Compound  Case  Functional  Remark  Result
amorphous Si3N4 with 4.3 NH2 and 4.3 NH per nm², carrying the product of Ru(tmm)(CO)3 → Ru(tmm)(CO)2* + CO  reaction Ru(tmm)(CO)2* + H2 → Ru(tmm)(CO)2(H2) (which leaves the surface), 1.16 nm² cell  optB88-vdW//r2SCAN+rVV10  not checked against measurements; its edge-sharing tetrahedra may be unusually reactive; one patch of a glass that a learned potential made; the slab has a lower form  reaction energy (from the separated reactants to the adsorbed products) 0.18 eV; reaction energy (from the separated reactants to the separated products) 1.00 eV; desorption energy of the gaseous product 0.81 eV
otherwise H-passivated Ge(110) surface  reaction Cl* + H* → HCl(g) (recombinative desorption) at two bonded surface atoms (Ge-Cl and Sn-H), 1.36 nm² cell  rev-vdW-DF2//r2SCAN+rVV10  not checked against measurements  reaction energy (to the separated products) 1.26 eV; reaction energy (to the adsorbed products, before desorption) 1.08 eV; desorption energy of the gaseous product 0.18 eV
surface step SiH3OC(CF3)(CHC(CF3)(O))* → SiH2OC(CF3)(CHC(CF3)(O))* + H* on the Ir(111) surface  -  rev-vdW-DF2  not checked against measurements; a pose with a barely broken bond is lower  reaction energy (each species adsorbed separately) -3.15 eV
surface reaction Mo(CH2CHCH2)* + O* = Mo* + CH2CH(CH2)O* on the (111) facet of Mo  -  RPBE//rev-vdW-DF2  this method puts whole depositions too far uphill  reaction energy (each species adsorbed separately) 1.47 eV